Simulation summary

When the (112̄0) surface of Ti (space group P6/mmm) (t_film = 6.8 Å) is calculated with DFT (PBEsol), the vacuum work function is 4.46 eV. Experiment gives Ti (P63/mmc) a work function of 4.3 eV (approximate value).